[harmonic transition-state theory on RPBE//rev-vdW-DF2] NO* → N* + O* on Rh(100): log10 of the forward rate constant in s⁻¹ (200 °C) = 4.6, log10 of the forward rate constant in s⁻¹ (300 °C) = 5.9, log10 of the forward rate constant in s⁻¹ (400 °C) = 6.9, log10 of the backward rate constant in s⁻¹ (300 °C, per site at unit coverages) = 0.4
[harmonic transition-state theory on optB88-vdW//rev-vdW-DF2] reaction Al(N(CH3)2)2Cl* → Al(N(CH3)2)2* + Cl* on Al/Cu-terminated θ-CuAl2(101) (remark: the same calculation in rev-vdW-DF2 missed its lab check on barriers): log10 of the forward rate constant in s⁻¹ (200 °C) = 7.4, log10 of the forward rate constant in s⁻¹ (300 °C) = 8.5, log10 of the forward rate constant in s⁻¹ (400 °C) = 9.4, log10 of the backward rate constant in s⁻¹ (300 °C, per site at unit coverages) = 13.1, log10 of the reaction probability per collision from the gas (300 °C) = 0.0
[harmonic transition-state theory on optB88-vdW//rev-vdW-DF2] the reaction Si3H8* → SiH3SiHSiH3* + H* on Si-terminated CoSi2(111) precovered with 9.0 Cl per nm², 1.12 nm² cell (remark: the same calculation in rev-vdW-DF2 missed its lab check on clean surfaces' barriers; the surface itself rearranges; the layer rearranges into a higher form than its reference, and a lower one may exist; may include a further rebuilding of the surface): log10 of the forward rate constant in s⁻¹ (200 °C) = -12.7, log10 of the forward rate constant in s⁻¹ (300 °C) = -8.6, log10 of the forward rate constant in s⁻¹ (400 °C) = -5.6, log10 of the backward rate constant in s⁻¹ (300 °C, per site at unit coverages) = 5.7, log10 of the reaction probability per collision from the gas (300 °C, if the layer doesn't block it) = -20.6
[harmonic transition-state theory on optB88-vdW//rev-vdW-DF2] the reaction CCO* → CO* + C* on Mo(321) precovered with 18.9 O per nm², 1.11 nm² cell (remark: the same calculation in rev-vdW-DF2 missed its lab check on clean surfaces' barriers; the surface itself rearranges; the layer rearranges into a lower form than its reference; an adsorbed state may be short-lived; the layer has a lower arrangement that the search missed; counts from the reactant's rearranged layer; may include a further rebuilding of the surface): log10 of the forward rate constant in s⁻¹ (200 °C) = -3.9, log10 of the forward rate constant in s⁻¹ (300 °C) = -0.8, log10 of the forward rate constant in s⁻¹ (400 °C) = 1.3